RbAgNpTe3 (space group Cmcm) by r²SCAN+rVV10 shifted to the HSE06 gap => index of refraction for a-polarized light (589 nm) 3.21, refractive index n_b at 589 nm 2.70, n_c(589 nm) 2.93
La2Rh3PtP4 (space group P-4m2) by r²SCAN => ⟨q_Bader⟩(La) 1.60 e, ⟨q_Bader⟩(Rh) -0.34 e, ⟨q_Bader⟩(Pt) -0.58 e, ⟨q_Bader⟩(P) -0.40 e
Ca2Pd4AgSn3 (space group P-4m2) by r²SCAN => (ρλ)_max (worst transport axis) 24.3 ×10⁻¹⁶ Ω m²
Bi6Ti3MoO18 (space group P1) by r²SCAN => formation energy per atom -2.11 eV atom⁻¹